With at 2090 nm, r2SCAN carried to HSE06's gap by Miller's rule, we obtain for rhombohedral BaCaTe2S6 (R3) (wavelength: 2090) a largest effective NLO coefficient among phase-matching directions at 2090 nm of 62.39 pm/V, a phase-matched figure of merit d_eff²/n³ at 2090 nm of 234.73 pm²/V², a d_powder(2090 nm) of 79.80 pm/V and a d_max at 2090 nm for E(2ω) ∥ E(ω) of 103.32 pm/V.